Calculated properties

At the HSE06 hybrid DFT level, the (100) surface of Cu8Se in I4/mmm (7.8 Å film) shows a theoretical band gap of 0.00 eV.

At the HSE06+D3(BJ) level, triclinic Cu₂As₂ClF₉ in P1, no. 1 (far pair) (remark: not the ground state; doubtful) shows a theoretical widest gap near the Fermi level of 3.918 eV.